DFT results

RPBE//r²SCAN+rVV10 predicts that the etch step (*O)2SiF2 + COF2(g) → (*O)SiF3 + *OCOF (COF2 breaking the Si-O back bond) on α-quartz SiO2(0001) with 9.7 × 10¹⁴ F atoms/cm² (simulation cell of 1.44 nm²) (remark: r2SCAN+rVV10 missed its lab check on barriers) has a reaction barrier measured from the adsorbed initial state of 2.94 eV, a transition-state energy minus the sum of the isolated reactant energies of 3.05 eV, a back-reaction barrier of 1.57 eV and an overall activation barrier ΔE‡ (largest uphill difference between any state and a subsequent one) of 3.05 eV.